Simulation summary

[DFT-r2SCAN] P in place of Si at the interface of Er3Si5(0001) on Si(111), 1.3×10¹⁴ per cm² (remark: a lone dopant may differ; an idealized interface; this method failed its lab check): segregation energy from bulk Si = -0.80 eV, interface segregation energy with respect to a bulk-like site in Er₃Si₅ = 0.05 eV, partition energy in Er₃Si₅ relative to Si = -0.85 eV, change in n-type Schottky barrier height (doped − undoped) = 0.01 eV
[DFT-r2SCAN] Ga_In at the TiN(001)/InP(001) interface, 2D concentration of 1.43×10¹⁴ atoms per cm² (remark: an idealized interface; this method failed its lab check on Si and Ge): interface segregation energy with respect to a bulk-like site in InP = -0.20 eV
[DFT-HSE06] C_N at the ZrB₂(0001)/GaN(0001) interface, 2D concentration of 2.85×10¹⁴ atoms per cm² (remark: the reference site may not be converged; a lone dopant may differ; an idealized interface; the same calculation in r2SCAN failed its lab check on Si and Ge): interface segregation energy with respect to a bulk-like site in GaN = -1.35 eV
[DFT-r2SCAN] Pt_Ti at the TiSi(111)/Si(001) interface, 2D concentration of 0.56×10¹⁴ atoms per cm² (remark: another sort of site lies lower; a nearly equal site gives another shift; an idealized interface; this method failed its lab check): interface segregation energy with respect to a bulk-like site in TiSi = -1.02 eV, change in n-type Schottky barrier height (doped − undoped) = -0.03 eV
[DFT-r2SCAN] PtSi(110)//Si₀.₅Ge₀.₅(111) interface, Zr on Pt site, 2D concentration of 0.63×10¹⁴ atoms per cm² (remark: another sort of site lies lower; an idealized interface; this method failed its lab check): interface segregation energy with respect to a bulk-like site in PtSi = -0.91 eV
[DFT-r2SCAN] Se substituting for Ge at the NiGe(010)/Ge(001) interface, 2D concentration of 0.78×10¹⁴ atoms per cm² (remark: the reference site may not be converged; an idealized interface; this method failed its lab check): segregation energy from bulk Ge = -1.48 eV, interface segregation energy with respect to a bulk-like site in NiGe = -0.60 eV
[DFT-r2SCAN] substitutional Zn on the Al, Ga or In site at the In₀.₅Al₀.₅As/In₀.₅Ga₀.₅As(001) heterointerface, 2D concentration of 1.44×10¹⁴ atoms per cm²: interface segregation energy with respect to a bulk-like site in In₀.₅Ga₀.₅As = 0.03 eV, interface segregation energy with respect to a bulk-like site in In₀.₅Al₀.₅As = -0.15 eV, partitioning energy (bulk In₀.₅Al₀.₅As minus bulk In₀.₅Ga₀.₅As) = 0.18 eV
[DFT-r2SCAN] H as an interstitial at the interface of Pt(001) on GaN(0001), 0.71×10¹⁴ per cm² (remark: the reference site may not be converged; an idealized interface; this method failed its lab check on Si and Ge): interface segregation energy with respect to a bulk-like site in GaN = -2.07 eV, segregation energy from bulk Pt = -0.81 eV
[DFT-r2SCAN] Sb in place of Si at the interface of NiSi(101) on Si(111), 1.95×10¹⁴ per cm² (remark: an idealized interface; this method failed its lab check): segregation energy from bulk Si = -0.93 eV, interface segregation energy with respect to a bulk-like site in NiSi = -1.26 eV, partition energy in NiSi relative to Si = 0.33 eV, change in n-type Schottky barrier height (doped − undoped) = 0.02 eV
[DFT-r2SCAN] Be in place of Si at the interface of GaP on Si(001), 0.84×10¹⁴ per cm²: segregation energy from bulk Si = -1.38 eV
[DFT-HSE06] As in place of Si at the interface of TiC(111) on 4H-SiC(0001), 3.05×10¹⁴ per cm² (remark: the reference site may not be converged; a lone dopant may differ; an idealized interface; the same calculation in r2SCAN failed its lab check on Si and Ge): dopant segregation energy, 4H-SiC bulk to interface = -2.10 eV
[DFT-HSE06] Si→S substitution at the NiSi(001)/Si(001) junction interface, 2D concentration of 1.12×10¹⁴ atoms per cm² (remark: a nearly equal site gives another shift; the contact is strongly strained; the reference site may not be converged; an idealized interface; the same calculation in r2SCAN failed its lab check): segregation energy from bulk Si = -2.32 eV, interface segregation energy with respect to a bulk-like site in NiSi = -1.82 eV, partition energy in NiSi relative to Si = -0.50 eV